Calculated properties

RuAsTe (P21/c), temperature: 300 by Boltzmann equation in r²SCAN => average lattice thermal conductivity at 300 K (r2SCAN) 22.0 W/m·K
CuZn2GaS4 (#111), temperature: 300 by Boltzmann equation in r²SCAN => average lattice thermal conductivity at 300 K (r2SCAN) 16.0 W/m·K, smallest principal value of the lattice thermal conductivity tensor at 300 K from the Boltzmann transport equation with r²SCAN 15.82 W/m·K, max/min LTC anisotropy at 300 K (DFT-r2SCAN + BTE) 1.04, r2SCAN BTE mode-averaged phonon linewidth normalized by frequency at 300 K 1.9 %, wave-like tunneling fraction of the lattice thermal conductivity at 300 K from the Boltzmann transport equation with r2SCAN 1 %
CaLa2SnO6 (#14), temperature: 300 by Boltzmann equation in r²SCAN => average lattice thermal conductivity at 300 K (r2SCAN) 3.07 W/m·K, smallest principal value of the lattice thermal conductivity tensor at 300 K from the Boltzmann transport equation with r²SCAN 2.90 W/m·K, max/min LTC anisotropy at 300 K (DFT-r2SCAN + BTE) 1.16, r2SCAN BTE mode-averaged phonon linewidth normalized by frequency at 300 K 3.2 %, wave-like tunneling fraction of the lattice thermal conductivity at 300 K from the Boltzmann transport equation with r2SCAN 13 %
Zr3GeO8 (#215), temperature: 300 by Boltzmann equation in r²SCAN => average lattice thermal conductivity at 300 K (r2SCAN) 7.7 W/m·K
Cu4TiTe4 (#121), temperature: 300 by Boltzmann equation in r²SCAN => average lattice thermal conductivity at 300 K (r2SCAN) 3.7 W/m·K, smallest principal value of the lattice thermal conductivity tensor at 300 K from the Boltzmann transport equation with r²SCAN 3.30 W/m·K, max/min LTC anisotropy at 300 K (DFT-r2SCAN + BTE) 1.20, r2SCAN BTE mode-averaged phonon linewidth normalized by frequency at 300 K 2.2 %, wave-like tunneling fraction of the lattice thermal conductivity at 300 K from the Boltzmann transport equation with r2SCAN 2 %
Ac2GaRhO6 (#148), temperature: 300 by Boltzmann equation in r²SCAN => average lattice thermal conductivity at 300 K (r2SCAN) 2.23 W/m·K
LiAlSi2O6 (P43), temperature: 300 by Boltzmann equation in r²SCAN => average lattice thermal conductivity at 300 K (r2SCAN) 2.16 W/m·K, smallest principal value of the lattice thermal conductivity tensor at 300 K from the Boltzmann transport equation with r²SCAN 2.13 W/m·K, max/min LTC anisotropy at 300 K (DFT-r2SCAN + BTE) 1.02, r2SCAN BTE mode-averaged phonon linewidth normalized by frequency at 300 K 4.1 %, wave-like tunneling fraction of the lattice thermal conductivity at 300 K from the Boltzmann transport equation with r2SCAN 51 %; vs experimental value: LiAlSi2O6 (spodumene, C2/c): thermal conductivity = 5.65 W/(m K) (298 K, natural)
Rb2MgSiO4 (#36), temperature: 300 by Boltzmann equation in r²SCAN => average lattice thermal conductivity at 300 K (r2SCAN) 1.39 W/m·K, smallest principal value of the lattice thermal conductivity tensor at 300 K from the Boltzmann transport equation with r²SCAN 0.77 W/m·K, max/min LTC anisotropy at 300 K (DFT-r2SCAN + BTE) 2.49, r2SCAN BTE mode-averaged phonon linewidth normalized by frequency at 300 K 3.9 %, wave-like tunneling fraction of the lattice thermal conductivity at 300 K from the Boltzmann transport equation with r2SCAN 18 %
delafossite LuAgO2, temperature: 300 by Boltzmann equation in r²SCAN => average lattice thermal conductivity at 300 K (r2SCAN) 12.7 W/m·K, smallest principal value of the lattice thermal conductivity tensor at 300 K from the Boltzmann transport equation with r²SCAN 11.93 W/m·K, max/min LTC anisotropy at 300 K (DFT-r2SCAN + BTE) 1.20, r2SCAN BTE mode-averaged phonon linewidth normalized by frequency at 300 K 2.3 %, wave-like tunneling fraction of the lattice thermal conductivity at 300 K from the Boltzmann transport equation with r2SCAN 1 %
ScAl3(BO3)4 (#155), temperature: 300 by Boltzmann equation in r²SCAN => average lattice thermal conductivity at 300 K (r2SCAN) 9.6 W/m·K, smallest principal value of the lattice thermal conductivity tensor at 300 K from the Boltzmann transport equation with r²SCAN 8.62 W/m·K, max/min LTC anisotropy at 300 K (DFT-r2SCAN + BTE) 1.34, r2SCAN BTE mode-averaged phonon linewidth normalized by frequency at 300 K 1.2 %, wave-like tunneling fraction of the lattice thermal conductivity at 300 K from the Boltzmann transport equation with r2SCAN 8 %
CsIn(CO3)2 (R-3c), temperature: 300 by Boltzmann equation in r²SCAN => average lattice thermal conductivity at 300 K (r2SCAN) 1.36 W/m·K, r2SCAN BTE mode-averaged phonon linewidth normalized by frequency at 300 K 4.0 %, wave-like tunneling fraction of the lattice thermal conductivity at 300 K from the Boltzmann transport equation with r2SCAN 17 %
Tl4Al3Ge3O12Cl (#218), temperature: 300 by Boltzmann equation in r²SCAN => average lattice thermal conductivity at 300 K (r2SCAN) 0.92 W/m·K, smallest principal value of the lattice thermal conductivity tensor at 300 K from the Boltzmann transport equation with r²SCAN 0.92 W/m·K, max/min LTC anisotropy at 300 K (DFT-r2SCAN + BTE) 1.00, r2SCAN BTE mode-averaged phonon linewidth normalized by frequency at 300 K 5.5 %, wave-like tunneling fraction of the lattice thermal conductivity at 300 K from the Boltzmann transport equation with r2SCAN 47 %
RbMgScF6 (#216), temperature: 300 by Boltzmann equation in r²SCAN => average lattice thermal conductivity at 300 K (r2SCAN) 4.5 W/m·K
BeScON (#156), temperature: 300 by Boltzmann equation in r²SCAN => average lattice thermal conductivity at 300 K (r2SCAN) 6.3 W/m·K, smallest principal value of the lattice thermal conductivity tensor at 300 K from the Boltzmann transport equation with r²SCAN 5.22 W/m·K, max/min LTC anisotropy at 300 K (DFT-r2SCAN + BTE) 1.64, r2SCAN BTE mode-averaged phonon linewidth normalized by frequency at 300 K 6.0 %, wave-like tunneling fraction of the lattice thermal conductivity at 300 K from the Boltzmann transport equation with r2SCAN 7 %
PtO2 (#62), temperature: 300 by Boltzmann equation in r²SCAN => average lattice thermal conductivity at 300 K (r2SCAN) 132.6 W/m·K
Mg3TiN3F (#160), temperature: 300 by Boltzmann equation in r²SCAN => average lattice thermal conductivity at 300 K (r2SCAN) 9.77 W/m·K
Rb2WO4 (Fd-3m), temperature: 300 by Boltzmann equation in r²SCAN => average lattice thermal conductivity at 300 K (r2SCAN) 1 W/m·K, smallest principal value of the lattice thermal conductivity tensor at 300 K from the Boltzmann transport equation with r²SCAN 1.00 W/m·K, max/min LTC anisotropy at 300 K (DFT-r2SCAN + BTE) 1.00, r2SCAN BTE mode-averaged phonon linewidth normalized by frequency at 300 K 6.5 %, wave-like tunneling fraction of the lattice thermal conductivity at 300 K from the Boltzmann transport equation with r2SCAN 25 %
Li2BaSnSe4 (#121), temperature: 300 by Boltzmann equation in r²SCAN => average lattice thermal conductivity at 300 K (r2SCAN) 1.94 W/m·K, smallest principal value of the lattice thermal conductivity tensor at 300 K from the Boltzmann transport equation with r²SCAN 1.61 W/m·K, max/min LTC anisotropy at 300 K (DFT-r2SCAN + BTE) 1.31, r2SCAN BTE mode-averaged phonon linewidth normalized by frequency at 300 K 2.8 %, wave-like tunneling fraction of the lattice thermal conductivity at 300 K from the Boltzmann transport equation with r2SCAN 5 %
LiBiO3 (#161), temperature: 300 by Boltzmann equation in r²SCAN => average lattice thermal conductivity at 300 K (r2SCAN) 9.86 W/m·K
hollandite TiO2 (I4/m), temperature: 300 by Boltzmann equation in r²SCAN => average lattice thermal conductivity at 300 K (r2SCAN) 5.6 W/m·K, smallest principal value of the lattice thermal conductivity tensor at 300 K from the Boltzmann transport equation with r²SCAN 4.00 W/m·K, max/min LTC anisotropy at 300 K (DFT-r2SCAN + BTE) 2.20, r2SCAN BTE mode-averaged phonon linewidth normalized by frequency at 300 K 4.6 %, wave-like tunneling fraction of the lattice thermal conductivity at 300 K from the Boltzmann transport equation with r2SCAN 11 %; vs experimental value: TiO2 (P42/mnm): thermal conductivity = 8.4 W/(m K) (polycrystal, 300 K, sample density 4157 kg/m3)
pyrite-type RuTe2 by Boltzmann equation in r²SCAN => average lattice thermal conductivity at 300 K (r2SCAN) 17.1 W/m·K
marcasite-type OsAs2, temperature: 300 by Boltzmann equation in r²SCAN => average lattice thermal conductivity at 300 K (r2SCAN) 29.5 W/m·K, smallest principal value of the lattice thermal conductivity tensor at 300 K from the Boltzmann transport equation with r²SCAN 27.57 W/m·K, max/min LTC anisotropy at 300 K (DFT-r2SCAN + BTE) 1.12, r2SCAN BTE mode-averaged phonon linewidth normalized by frequency at 300 K 0.3 %, wave-like tunneling fraction of the lattice thermal conductivity at 300 K from the Boltzmann transport equation with r2SCAN 0.0 %
LiZnVO4 (#63), temperature: 300 by Boltzmann equation in r²SCAN => average lattice thermal conductivity at 300 K (r2SCAN) 4.3 W/m·K, smallest principal value of the lattice thermal conductivity tensor at 300 K from the Boltzmann transport equation with r²SCAN 3.98 W/m·K, max/min LTC anisotropy at 300 K (DFT-r2SCAN + BTE) 1.14, r2SCAN BTE mode-averaged phonon linewidth normalized by frequency at 300 K 5.5 %, wave-like tunneling fraction of the lattice thermal conductivity at 300 K from the Boltzmann transport equation with r2SCAN 12 %
Cd4Al6O12Se (#217), temperature: 300 by Boltzmann equation in r²SCAN => average lattice thermal conductivity at 300 K (r2SCAN) 7.8 W/m·K, smallest principal value of the lattice thermal conductivity tensor at 300 K from the Boltzmann transport equation with r²SCAN 7.79 W/m·K, max/min LTC anisotropy at 300 K (DFT-r2SCAN + BTE) 1.00, r2SCAN BTE mode-averaged phonon linewidth normalized by frequency at 300 K 1.3 %, wave-like tunneling fraction of the lattice thermal conductivity at 300 K from the Boltzmann transport equation with r2SCAN 4 %
Li2ZrF6 (#15), temperature: 300 by Boltzmann equation in r²SCAN => average lattice thermal conductivity at 300 K (r2SCAN) 2.21 W/m·K, smallest principal value of the lattice thermal conductivity tensor at 300 K from the Boltzmann transport equation with r²SCAN 1.95 W/m·K, max/min LTC anisotropy at 300 K (DFT-r2SCAN + BTE) 1.38, mean relative phonon linewidth at 300 K (r2SCAN) 6.2 %, wave-like tunneling fraction of the lattice thermal conductivity at 300 K from the Boltzmann transport equation with r2SCAN 35 %
cubic Ca2Si, temperature: 300 by Boltzmann equation in r²SCAN => average lattice thermal conductivity at 300 K (r2SCAN) 9 W/m·K, smallest principal value of the lattice thermal conductivity tensor at 300 K from the Boltzmann transport equation with r²SCAN 8.99 W/m·K, max/min LTC anisotropy at 300 K (DFT-r2SCAN + BTE) 1.00, r2SCAN BTE mode-averaged phonon linewidth normalized by frequency at 300 K 2.1 %, wave-like tunneling fraction of the lattice thermal conductivity at 300 K from the Boltzmann transport equation with r2SCAN 2 %